DFT results

Within PBEsol ΔSCF on r²SCAN geometries, the Li_Zn-H_i associate in ZnO (charge 0, atom: Li with 4 O at 1.87 to 2.28 Å and 3 Zn at 2.61 Å, part of the defect) (remark: such values missed their lab check, which had only other elements) is found to have a Li 1s core-level shift with respect to Li_Zn in the -1 charge state of 0.76 eV.